## Pd5Cu2Ga (space group P4/mmm), (312) surface
r²SCAN results
workfunction: 4.69 eV

## rhombohedral CaSmAlSiO6 (space group R3)
r²SCAN results
density: 5.80 g/cm3
decomposition energy (negative if stable): 81 meV per atom

## orthorhombic Rb2ZnSe2 (space group Ibam), (010) facet
r2SCAN+rVV10 results
surface energy per unit area: 0.24 J/m²

## monoclinic Ba4V2O9 (space group P2_1/c)
a learned potential, on a structure that the potential relaxed and DFT didn't results
V_MLIP (MLIP-relaxed geometry, not DFT-relaxed): 18.40 Å^3/atom
MLFF formation energy E_form of the MLFF-optimised structure without DFT re-optimisation: -3.014 eV per atom
energy relative to competing phases from a machine-learning potential, on a geometry optimized with the potential but not with DFT: 62 meV per atom

## orthorhombic Ba2AsF (space group Pca2_1), (110) facet
r2SCAN+rVV10 results
EA (semi-local DFT): 1.76 eV
semilocal ionization energy: 3.21 eV

## NiMo2O7 (space group P-1), (010) surface
HSE06, as a correction to r2SCAN+U+rVV10 results
HSE06 depth of the valence band maximum below the vacuum level: 9.73 eV
depth of the HSE06 conduction band edge below the vacuum level at the most stable surface: 6.40 eV

## orthorhombic Na2Ca9Sn3O4 (space group Cmmm), (110) facet
r2SCAN+rVV10 results
workfunction: 2.49 eV

## trigonal RbKCu2Te2 (space group P-3m1)
HSE06 with spin-orbit coupling results
difference between the direct and fundamental band gaps (HSE06+SOC): 0.00 eV
Eg(HSE06) − Eg(HSE06+SOC): 0.18 eV

## monoclinic Cs3HgInTeS3 (space group P2_1/c)
r²SCAN results
elastic shear modulus: 5 GPa
Young's modulus: 14 GPa

## cubic Ba2CdCrO6 (space group Fm-3m)
r2SCAN+U results
density: 6.52 g/cm3

## orthorhombic Pd5Au4In (space group Cmmm), (131) facet
r²SCAN results
surface energy per unit area: 1.30 J/m²

## tetragonal Ni14IrZn5N4 (space group P4/m)
r²SCAN results
remark: the magnetic order is undecided
net magnetization: 0.13 μB per atom

## triclinic Sc17Mo3TcO36 (space group P1)
r²SCAN results
formation enthalpy: -3.38 eV per atom

## trigonal CaMgAsI (space group P3m1)
r2SCAN+rVV10 results
elastic shear modulus: 18 GPa
Young's modulus: 48 GPa

## rhombohedral BiMg2ScO6 (space group R3)
r²SCAN results
density: 5.70 g/cm3
decomposition energy (negative if stable): 26 meV per atom
cohesion energy: 5.14 eV per atom

## half-Heusler ZrIrAs, (111) facet
r²SCAN results
remark: may be polar
surface energy per unit area: 1.79 J/m²